Simulation summary

Q: What does DFT (PBEsol) give for orthorhombic CrCu5 in Cmmm (remark: not the ground state)?
A: The theoretical bandgap is 0.0 eV.

Task: estimate the rMS-RPBEl result for MoPt3 in I4/mmm.
Answer: theoretical bandgap 0.0 eV